1. MnAl4 in Im-3m, with the lattice vectors of MnGa4: DFT-LDA largest local magnetic moment (spin contribution) 0.457 μ_B
2. Zr2NbCN2 in I4mm: DFT (PBEsol) N(E) within ~0.2 eV of EF 0.302 states/eV per atom, orientationally averaged unscreened plasma frequency 6.592 eV, ωp (basal plane) 7.559 eV, ħω_p,c 4.014 eV, mean ρ0 × λ over crystal directions 8.945 10⁻¹⁶ Ω m², resistivity–mean free path product in the basal plane 7.021 10⁻¹⁶ Ω m²
3. Ba2SnPbO6 in P4/mmm: revTPSS (remark: doubtful) N(E) within ~0.2 eV of EF 0.041 states/eV per atom
4. MgCdZn2O4 in Amm2, uniaxially strained by +1.5% along [010]: DFT-LDA computed band gap 0.6 eV
5. Co4GeSi3 in P21, +0.5% uniaxial strain along [001]: PET-OMat-S (machine-learned potential) E_strain 0.225 meV atom⁻¹, applied uniaxial stress (σ > 0 for tension) 1.287 GPa
6. YMn3V3Ge6 in P6mm, with the lattice vectors of YMn3Nb3Ge6: AM05 N(E) within ~0.4 eV of EF 0.654 states/eV per atom, degree of spin polarisation around EF 2.42 %, largest local magnetic moment (spin contribution) 2.264 μ_B
7. SnGe2 in P3m1: DFT-LDA N(E) within ~0.2 eV of EF 0.040 states/eV per atom, modulus of rigidity (Hill average) 40.12 GPa, E_Hill 98.42 GPa, elastic constant C11 117.5 GPa, elastic constant C12 34.32 GPa, elastic constant C13 26.90 GPa
8. MgSnN2 in P3m1: PW91 (remark: without LO-TO splitting) highest-frequency Γ mode without LO–TO splitting 628 cm^-1
9. β-SiC: PET-OMat-S (machine-learned potential) energy per atom referenced to form 1 in space group P63mc -2.24 meV atom⁻¹
10. Si3Ge3N8 in R3: PET-OMat-S+D3(BJ) (machine-learned potential) atomic volume 10 Å³ per atom
11. Pt2NiSi6 in P-3m1: DFT (PBE) ΔEf -0.4 eV per atom
12. TiVS2Se2 in P3m1: optB88-vdW N(E) within ~0.4 eV of EF 0.443 states/eV per atom, degree of spin polarisation around EF -10.88 %, largest local magnetic moment (spin contribution) 0.925 μ_B
13. Y2CoZn4Pb4 in Pmm2, +2% biaxial strain in the (010) plane, other dimensions held: PET-OMat-S (machine-learned potential) E_strain 6.872 meV atom⁻¹, direction-averaged in-plane stress σip (positive for tension) 2.323 GPa
14. Si5C4Ge in Cm: PBE+D3 N(E) within ~0.2 eV of EF 0.105 states/eV per atom
15. HfTi2N3 in C2/m: PET-OMat-S (machine-learned potential) lowest zone-center optical phonon frequency (negative if imaginary) 116.1 cm^-1
16. V2WNb2C5 in R-3m: DFT (PBE) N(E) within ~0.2 eV of EF 0.511 states/eV per atom